Calculated properties

1. CdZn5S4Se2 (space group P3m1): DFT-r2SCAN (remark: without LO-TO splitting) top zone-centre optical mode 335 cm^-1
2. InGeSb (space group P63mc), keeping the InSnSb lattice: DFT-PBEsol (remark: without LO-TO splitting) top zone-centre optical mode 156 cm^-1
3. A15 V3Pt (space group Pm-3n): DFT-HSE06 (remark: without LO-TO splitting) top zone-centre optical mode 278 cm^-1
4. Lu2In2Se5S (space group Cm): PET-OMAD-S+D3(BJ) (machine-learned potential) (remark: without LO-TO splitting) top zone-centre optical mode 300 cm^-1